Calculated properties

Y3AuZn2Al2Ga (Amm2)
functional: LDA
electronic DOS in a window of about ±0.4 eV centered on the Fermi energy: 0.503 states/eV per atom

Co$_{4}$Fe$_{2}$MnPd$_{2}$ (P3m1, trigonal), Ga$_\text{Co}$ (next to 9 Co and 3 Pd), dopant: Ga, 6.25%
functional: mBEEF
electronic DOS in a window of about ±0.4 eV centered on the Fermi energy: 0.728 states/eV per atom
spin polarisation of the electronic states near the Fermi level: -53.25 %
net spin magnetization integrated over the cell: 65.96 μ_B
largest local magnetic moment (spin contribution): 3.357 μ_B

CrRh$_{3}$ (Pm$\bar{3}$m, cubic)
functional: LAK
electronic DOS in a window of about ±0.4 eV centered on the Fermi energy: 1.126 states/eV per atom
spin polarisation of the electronic states near the Fermi level: 25.19 %
largest local magnetic moment (spin contribution): 3.199 μ_B

Al$_{4}$C$_{6}$Ti$_{3}$ (R$\bar{3}$m, rhombohedral), neutral V$_\text{C}$ (next to 3 Al and 3 Ti), supercell size: 52 atoms
functional: HSE06
electronic DOS in a window of about ±0.4 eV centered on the Fermi energy: 0.134 states/eV per atom

Hf$_{5}$Te$_{4}$ (I4/m, tetragonal), Y$_\text{Hf}$ (12-fold site), dopant: Y, 10%
functional: r2SCAN
electronic DOS in a window of about ±0.4 eV centered on the Fermi energy: 0.588 states/eV per atom

Ge$_{2}$La$_{2}$Pd$_{5}$ (P4/mmm, tetragonal), neutral Pd$_\text{Ge}$, supercell size: 36 atoms
functional: r2SCAN+SOC
electronic DOS in a window of about ±0.4 eV centered on the Fermi energy: 0.411 states/eV per atom

Al$_{2}$AsBiGe$_{2}$Sr$_{4}$ (Pm, monoclinic)
functional: LAK
electronic DOS in a window of about ±0.4 eV centered on the Fermi energy: 0.206 states/eV per atom

YMn6Ga2Sn4 (P6/mmm), Cd substituting for Sn (8-fold site), 1 in 12
functional: PBEsol
electronic DOS in a window of about ±0.4 eV centered on the Fermi energy: 0.829 states/eV per atom
spin polarisation of the electronic states near the Fermi level: -13.11 %
net spin magnetization integrated over the cell: 38.83 μ_B
largest local magnetic moment (spin contribution): 2.373 μ_B

MoNbSe$_{2}$Te$_{2}$ (P$\bar{6}$m2, hexagonal), neutral V$_\text{Nb}$, supercell size: 24 atoms
functional: LDA
electronic DOS in a window of about ±0.4 eV centered on the Fermi energy: 0.532 states/eV per atom

4Ha-niobium diselenide, Zn$_\text{Nb}$ (site 2 of 3), 1 in every 12 substituted
functional: LDA
electronic DOS in a window of about ±0.4 eV centered on the Fermi energy: 0.768 states/eV per atom

PdW$_{15}$ (R$\bar{3}$m, rhombohedral), distant dopant pair
functional: r2SCAN+SOC
electronic DOS in a window of about ±0.4 eV centered on the Fermi energy: 0.510 states/eV per atom

Ag$_{3}$Pt$_{2}$ (P2/m, monoclinic), neutral C$_\text{i}$, supercell size: 40 atoms
functional: PBEsol
electronic DOS in a window of about ±0.4 eV centered on the Fermi energy: 0.432 states/eV per atom

In$_{2}$Te (P$\bar{3}$m1, trigonal)
functional: MS-PBEl
remark: doubtful
electronic DOS in a window of about ±0.4 eV centered on the Fermi energy: 0.289 states/eV per atom

cubic perovskite BaNbO$_{3}$
functional: optB88-vdW
electronic DOS in a window of about ±0.4 eV centered on the Fermi energy: 0.251 states/eV per atom

Cu$_{9}$In$_{2}$Mg (C2/m, monoclinic), neutral V$_\text{Cu}$ (site 1 of 3), supercell size: 36 atoms
functional: HSE06
electronic DOS in a window of about ±0.4 eV centered on the Fermi energy: 0.295 states/eV per atom

CIn$_{2}$OY$_{6}$ (Fm$\bar{3}$m, cubic), neutral In$_\text{Y}$, supercell size: 30 atoms
functional: PBEsol
electronic DOS in a window of about ±0.4 eV centered on the Fermi energy: 0.440 states/eV per atom

La$_{2}$Pt$_{5}$Zn$_{5}$ (Pmmm, orthorhombic)
functional: AM05
electronic DOS in a window of about ±0.4 eV centered on the Fermi energy: 0.467 states/eV per atom

Ir$_{2}$PtRh$_{9}$ (P4/mmm, tetragonal), Pd$_\text{Pt}$, 1 in every 4 substituted
functional: r2SCAN
electronic DOS in a window of about ±0.4 eV centered on the Fermi energy: 1.259 states/eV per atom

HfN$_{8}$Nb$_{2}$Ti$_{5}$ (I4/mmm, tetragonal), neutral V$_\text{N}$ (next to 1 Hf, 2 Nb and 3 Ti), supercell size: 32 atoms
functional: HSE06
electronic DOS in a window of about ±0.4 eV centered on the Fermi energy: 0.357 states/eV per atom

Au3Cu (Pm-3m)
functional: PBEsol
electronic DOS in a window of about ±0.4 eV centered on the Fermi energy: 0.270 states/eV per atom

O$_{5}$PPdSr (C2/c, monoclinic)
functional: r2SCAN
remark: doubtful: a missing or small moment may come from starting with too little spin, or none
electronic DOS in a window of about ±0.4 eV centered on the Fermi energy: 0.449 states/eV per atom

GaLaZn$_{2}$ (Pmma, orthorhombic)
functional: BEEF-vdW
electronic DOS in a window of about ±0.4 eV centered on the Fermi energy: 0.466 states/eV per atom

Fe$_{4}$Ge$_{2}$Sc$_{3}$Si$_{2}$ (Immm, orthorhombic), Er$_\text{Sc}$ (13-fold site), dopant: Er, 16.7%
functional: PBEsol
remark: not the ground state
electronic DOS in a window of about ±0.4 eV centered on the Fermi energy: 1.071 states/eV per atom
spin polarisation of the electronic states near the Fermi level: -44.84 %
net spin magnetization integrated over the cell: 14.22 μ_B
largest local magnetic moment (spin contribution): 2.634 μ_B

Mo$_{6}$Nb (R$\bar{3}$, rhombohedral)
functional: HSE06
electronic DOS in a window of about ±0.4 eV centered on the Fermi energy: 0.417 states/eV per atom